| Formula | Space group | Case | experiment | Method | Remark | Theoretical energy band gap [eV] |
|---|---|---|---|---|---|---|
| MgY2Cu | P4/mmm | - | - | HSE06 | - | 0.0 |
| MgGaScSe2Te2 | C2 | - | - | HISS | - | 1.9 |
| Li3Nb2VCo3Al3 | Imm2 | - | - | HSE06 | - | 0.9 |
| InAlBP3 | Cm | -1.2% uniaxial strain along [010] | - | r2SCAN | - | 0.8 |
| BaFeSeO6 | P312 | on the lattice of BaFeTeO6 | - | r2SCAN | doubtful | 0.8 |
| cubic Li2S | - | - | - | HSE06 | - | 4.3 |
| SrCaZnAs2 | Cmc2_1 | - | - | HSE06 | - | 1.4 |
| Ba4N2HI | R-3m | +1.5% uniaxial strain along [0001] | - | AM05 | - | 1.3 |
| BeHg4Se5 | I-4 | -2% biaxial strain in the (001) plane | - | HSE06 | - | 0.6 |
| Mn4Pd3Cu | P4/mmm | - | - | HSE06 | not the ground state | 0.0 |
| Sc2S3 | C2/m | -2.25% uniaxial strain along [010] | unstrained Sc2S3 (Fddd): band gap 2.8 eV | TASK | - | 1.9 |
| SrAlPt2Sn | I-4m2 | - | - | HSE06 | - | 0.0 |
| Rb2CsIrCl6 | I4/m | - | - | HSE06 | - | 3.7 |
| ZnNi2Cu3 | P6/mmm | on the lattice of MgNi2Cu3 | - | PBEsol | - | 0.0 |
| Cu2ZnY2Se5 | Cm | - | - | AM05+U | - | 1.4 |
| Cu2O | Pn-3m | - | band gap 2.17 eV (cubic, 298 K) | LDA+U | - | 1.0 |